According to r2SCAN, an In atom (bonded to 5 O; 3.14 Å from the defect) at interstitial H (charge +1; as a hydroxyl; nearest metals Ga at 2.5 Å, Zn at 2.6 Å, In at 2.7 Å, In at 2.9 Å and In at 3.1 Å) in amorphous In-Ga-Zn-O (In:Ga:Zn = 3:1:1) (remark: not checked against measurements; a learned potential made the glass; without the cell's charged background, about 0.2 eV higher per unit of positive charge; with the core hole its sign may differ) has a ΔE<sub>B</sub>(In 1s, initial state) with respect to the pristine-film In average of -0.26 eV and an initial-state In 1s core-level shift (CLS) from the same atom's binding energy in the pristine structure of 0.12 eV. According to PBEsol, anatase-type TiO<sub>2</sub> containing 1 oxygen vacancy and 1 Ti-site Sr for every 8 formula units (lowest-energy configuration found, relaxed to zero stress, space group P1, parent anatase axes with a ≤ b, single domain at 0 K and constant strain) (remark: the same calculation in r2SCAN+rVV10 missed its lab check; the anatase cell is probably only metastable; the anatase cell is partly reconstructed) has a secant permittivity along a between ±1 MV/cm of 30.0, a P<sub>ind</sub> at 1 MV/cm along the less polarizable of +a and −a of 2.50 μC/cm², an energy stored per unit volume at 1 MV/cm along a, in the less easily polarised sense of 1.24 J/cm³, a P<sub>ind</sub> at 1 MV/cm along the more polarizable of +a and −a of 2.64 μC/cm² and an energy storage density (ESD) at 1 MV/cm in the softer of the ±a directions of 1.33 J/cm³. According to r2SCAN, magnesium-doped HfO<sub>2</sub> in the polar Pca2_1 phase, Mg on 6.25% of cation sites with compensating V_O on 3.12% of O sites (single-domain (001) epitaxial film at 0% in-plane biaxial strain, single Hf<sub>30</sub>Mg<sub>2</sub>O<sub>62</sub> SQS, 1 ∥ long axis, 3 ∥ polarization defined relative to the fluorite phase) (remark: not checked against measurements) has a 33 component of the piezoelectric stress tensor e of -0.75 C/m², a 31 component of the piezoelectric stress tensor e of -1.07 C/m², a 32 component of the piezoelectric stress tensor e of -1.07 C/m², a 15 component of the piezoelectric stress tensor e of -0.06 C/m² and a 24 component of the piezoelectric stress tensor e of 0.62 C/m². According to HSE06-D3(BJ)//r2SCAN+rVV10, the reaction Hf* + CH3CN(g) → Hf(CH3CN)* at a top Hf atom (originally bonded to 4 O and 3 Cl) on chlorinated m-HfO<sub>2</sub>(-111) with 9.2 Cl/nm² (surface area of 1.31 nm² per cell) (remark: not checked against measurements; includes the strain of a crowded layer; may include a rearrangement of the surface) has a reaction energy of ligand uptake of -1.14 eV. At the r2SCAN ΔSCF on r2SCAN+rVV10 geometries level, a Cl atom (bonded to 2 Zr of the surface) of reacted SiH2Cl2 (split into ClH2Si (on O and Zr) and Cl (on Zr)) on bare monoclinic ZrO2(-111) (coverage 0.75 per nm²) (remark: not checked against measurements; other products may be lower) shows a chemical shift ΔE<sub>b</sub> of the chlorine 2p3/2 binding energy relative to chlorine bonded to silicon in SiH<sub>2</sub>Cl<sub>2</sub> vapour of -3.15 eV, a Cl 2p3/2 XPS shift due to initial-state effects, relative to Si-bound Cl in SiH<sub>2</sub>Cl<sub>2</sub> vapor of -1.23 eV and a Cl 2p3/2 final-state shift (screening part only) vs. Si-bonded Cl in SiH<sub>2</sub>Cl<sub>2</sub>(g) of -1.92 eV. According to transition-state theory on rev-vdW-DF2//r2SCAN+rVV10, MoO2Br2 adsorbed on a full inhibitor layer of acetylacetone (enol) (bound by Hacac → C5H7O2* + ½ H2; 3.4 per nm²) on TiN (100), bare (surface cell area 1.78 nm², p = 10 Pa) (remark: not checked against measurements; its electronic state is in doubt; the adsorbed precursor is ionized, so this holds only at about one per cell; with estimated vibrations) has a base-10 logarithm of the equilibrium fractional coverage of the intact adsorbate at 400 °C, without reactions of -7.1. According to HSE06 on r2SCAN geometries, an O vacancy holding two H (charge +1; as one H on metal and a hydroxyl; the missing O was bonded to 3 Ga; nearest metals Ga at 1.9 Å, Ga at 1.9 Å, Ga at 2.5 Å, Ga at 3.3 Å and Ga at 3.5 Å) in amorphous form of Ga<sub>2</sub>O<sub>3</sub> (remark: not checked against measurements; a learned potential made the glass; this form is never the stable one in HSE06) has an rms width of the whole ESR spectrum from In, Ga and H hyperfine coupling of 159.5 mT, a standard deviation of the complete electron paramagnetic resonance line shape from hyperfine coupling to all indium, gallium and hydrogen nuclei but the single largest contributor of 8.0 mT and a spin participation number divided by the number of atoms in the cell (N ≈ 180) of 0.021. According to B2GP-PLYP-D3(BJ)//ωB97X-D3(BJ), gaseous Ga(CF3) (name: (trifluoromethyl)gallium) has a vertical ionization potential of 9.17 eV. According to r2SCAN + Boltzmann transport, fcc Ir(111) with 7.8 H atoms per nm², deposited at random and annealed (mean of 2 samples, 102 Å² surface cell) (remark: this method missed its lab check) has a diffusivity of surface scattering, 1 - p (0 if perfectly specular) of 0.790 and a (ρ<sub>film</sub> − ρ<sub>0</sub>)·t/2 for a thick film with two identical surfaces of 4.63 μΩ cm nm. At the LAK on r2SCAN geometries level, an O atom (neighbours Ga at 1.83 Å (which has 4 O), Ga at 1.85 Å (4 O), In at 2.18 Å (5 O), In at 2.40 Å (6 O); 2.96 Å from the defect) at interstitial H (charge -1; as H on metal; nearest metals Ga at 1.6 Å, In at 2.9 Å, Zn at 2.9 Å, In at 3.1 Å and Zn at 3.1 Å) in low-density non-crystalline InGaZnO<sub>4</sub> (mass density 4.75 g/cm³) (remark: such values missed their lab check; a learned potential made the glass; the structure isn't a minimum in HSE06; usually not the lowest form at this charge; includes a lasting rearrangement of the glass; the sign means little, as η is near 1) shows a NQCC C_Q for ¹⁷O of 2.35 MHz and an asymmetry η<sub>Q</sub> of the quadrupole coupling tensor of 0.94. At the transition-state theory on RPBE level, a single Ru adatom on the Co_0.75Ga_0.25 top layer of Co(0001) (remark: not checked against measurements; the added element's arrangement is assumed) shows a k<sub>hop</sub> per path along the easiest direction (T = 25 °C) of 96 s⁻¹, a k<sub>hop</sub> per path along the easiest direction (T = 100 °C) of 11000 s⁻¹, a k<sub>hop</sub> per path along the easiest direction (T = 250 °C) of 2.3e+06 s⁻¹ and a k<sub>hop</sub> per path along the easiest direction (T = 400 °C) of 4.6e+07 s⁻¹. According to PBE0-D3(BJ)/SMD//B3LYP-D4 with no outer waters, the aqueous conversion of [In(C2H7NO)(OH)(H2O)3]²⁺ (distorted octahedral, singlet, ligand bound by 1 alcohol OH and 1 amine N, protonated at coordinated alcohol O) to [In(C2H8NO)(OH)2(H2O)3]²⁺ (octahedral, singlet, ligand bound by 1 alcohol OH, protonated at amine N and coordinated alcohol O) (balanced by liquid water; ligand, in any protonation state: ethanolamine) (remark: not checked against measurements) has a standard free energy change ΔG° at 25 °C of 8.2 kJ/mol. According to scalar-relativistic CCSD(T), an isolated pair of neutral Be and Kr atoms (lowest electronic state found, head-on collision, by centre-of-mass energy) (remark: not checked against measurements) has a r<sub>min</sub>(E = 1000 eV) of 0.334 Å and a r<sub>min</sub>(E = 3000 eV) of 0.1957 Å. At the LAK on r2SCAN geometries level, an O atom (bonded to 1 In and 2 Ga at 1.86 to 2.07 Å) in amorphous In-Ga-Zn-O (In:Ga:Zn = 2:2:1) (pristine, quenched model 4) (remark: such values missed their lab check; a learned potential made the glass) shows a NQCC C_Q for ¹⁷O of 3.44 MHz. According to ωB97M-V/SMD//B3LYP-D4, the aqueous cleavage of the Si-N bond of Si(NH2)3-NHSi(OH)3 (a cluster model of silicon nitride) by water (3 further explicit waters, in pure water, associative path) (remark: this method missed its lab check) has an E<sub>el</sub>(reactant complex) − E<sub>el</sub>(separated reactants) of -48.0 kJ/mol, an electronic energy of TS1 (Si–O bond formation and H transfer) relative to the separated reactants of -10.2 kJ/mol, a ΔE<sub>elec</sub> of the first intermediate (adduct) vs. separated reactants of -71.7 kJ/mol, an electronic energy of the second saddle point (H transfer) relative to the separated-reactant asymptote of -22.5 kJ/mol, an electronic energy change on forming the second intermediate (an adduct) from the isolated reactants of -73.6 kJ/mol and an electronic energy ΔE of the third TS (transfer of H) measured from the isolated reactants of -50.2 kJ/mol. According to r2SCAN, an extra N atom in amorphous TiSi (in one cell, at the highest saddle of the easiest endless path, with nearby atoms Si 1.77, Ti 2.00, Ti 2.04, Ti 2.16, Ti 2.34 Å away, without zero-point energy) (remark: not checked against measurements; for H in metallic glasses such barriers are mostly above the measured ones; a learned potential made the glass) has a per-atom activation energy of the permeation coefficient with N<sub>2</sub> gas as the reference state of 0.04 eV and a diffusivity activation energy (E<sub>a</sub>) of 2.38 eV. According to r2SCAN, the fcc Rh(111) / about 15 Å of melt-quenched TaN / fcc Rh(111) junction (the lowest in energy of 3 small samples, listed from the bottom up, close-packed rows parallel, the two leads aligned) (remark: this method missed its lab check; a learned potential made the glass; it has moments that may be an artifact) has a W<sub>sep</sub> (rigid) at the weakest rigid cut of 3.50 J m-2, a relaxed W<sub>sep</sub> at the weakest rigid cut of 3.30 J m-2, a rigid W<sub>sep</sub> of the interface between lower Rh and TaN of 5.80 J m-2 and a rigid-cut work of separation, TaN/upper Rh of 6.11 J m-2. According to RPBE, S solute at the (10-11)[1-210] STGB in hcp Ru (boundary loaded with 1.52 solute atoms per nm²) (remark: the same calculation in r2SCAN missed its lab check) has a lowest segregation energy E<sub>seg</sub>,min with respect to the most stable solute site in bulk Ru (negative if bound) of -0.96 eV. According to r2SCAN, the P_Ni substitutional defect at the (110) twin boundary of MnP-type NiSi (boundary loaded with 1.47 solute atoms per nm²) has a shortest P–Si interatomic distance of 2.27 Å, a shortest P–Ni interatomic distance of 2.28 Å, a q<sub>Bader</sub>(P solute) of -1.38 e and an additional expansion perpendicular to the boundary plane vs. the clean boundary of 0.09 Å. At the TASK on r2SCAN geometries level, P63mc ZnO containing 2.6×10²¹ cm⁻³ of Lu_Zn substitutional defects (6.25% of Zn sites) (periodically repeated neutral dopants, lattice constants fixed at the undoped r2SCAN values, no SOC) (remark: the same calculation in HSE06 missed its lab check) shows a rigid-band blue shift of the absorption edge of the undoped host at the same electron density of 1.948 eV, an electron effective mass from the plasma frequency (undoped host, rigid bands, same n) of 0.559 m_e and an unscreened Drude plasma frequency of the pure host with equivalent rigid-band electron doping of 2.55 eV. At the r2SCAN ΔSCF on r2SCAN+rVV10 geometries level, a Ta atom (in C8H24N4Ta; bonded to 4 N, and to 2 Ru and 2 Al of the surface) of reacted Ta(NMe2)5 (split into C8H24N4Ta (on Al and Ru), C2H5N (on Al and Ru) and H (on Ru)) on clean RuAl(110) slab (θ = 1.00 nm⁻²) (remark: its lab check passed, but had no case like this; its calibration, in a metal, may not carry over; other products may be lower; less sure for a transition metal in a compound) shows a Ta 4f7/2 BE (vs. E<sub>F</sub>, one-point calibration to experiment) of 23.96 eV. According to r2SCAN-D4/SMD//B3LYP-D4 with no outer waters, the aqueous conversion of [Pb(HO2)(H2O)4]⁺ (roughly square pyramidal, singlet, ligand bound by 1 O, protonated at O) to [Pb(HO2)(H2O)2]⁺ (trigonal pyramidal, singlet, ligand bound by 1 O, protonated at O) (balanced by liquid water; ligand, in any protonation state: peroxide) (remark: not checked against measurements) has a standard free energy change ΔG° at 25 °C of -6.0 kJ/mol. According to B2GP-PLYP-D3(BJ)//ωB97X-D3(BJ), the gas-phase electron-impact dissociative ionization e + MoF<sub>5</sub>(SH) → MoF<sub>4</sub>(SH)⁺ + F + 2e (remark: not checked against measurements) has an E<sub>th</sub> (thermochemical, 0 K) of 12.66 eV. At the PBE0-D3(BJ) on r2SCAN+rVV10 geometries level, the reaction Si-O + HF → Si-F + H-O of one molecule with one Si-O bond in amorphous MgSiO<sub>3</sub> network (for one 1.59 Å Si–O bond chosen for a low-energy transition state, attacked Si bonded to 4 O, leaving O bonded to 1 Si and 2 Mg at 90° and 135° to that bond) (remark: barely checked against measurements; a learned potential made the glass; other bonds change too; probably about 0.2 eV too low, to judge by coupled cluster on molecules; the search is unsure in glasses with a metal; the highest of 2 saddles; includes the molecule's move from another atom, where it may react more easily; the attacked bond doesn't fully break) shows an activation barrier ΔE‡ referenced to the molecule's most stable precursor state at the bond of 0.77 eV.